Simulation summary

According to r2SCAN ΔSCF on r2SCAN+rVV10 geometries, an F atom (in F3S; bonded to S, and to Hf of the surface; F-S 1.86 Å, F-surface Hf 2.26 Å) of reacted SF4 (split into F3S (on Hf and O) and F (on Hf)) on bare monoclinic HfO2(-111) (coverage 0.76 per nm²) (remark: not checked against measurements; other products may be lower) has a core-level F 1s binding-energy shift (relative to F bonded to S in gaseous SF4, a mean over 4 such atoms) of -3.27 eV, an initial-state part of the F 1s shift (relative to F bonded to S in gaseous SF4, a mean over 4 such atoms) of -1.06 eV and a final-state (screening) part of the F 1s shift (relative to F bonded to S in gaseous SF4, a mean over 4 such atoms) of -2.21 eV.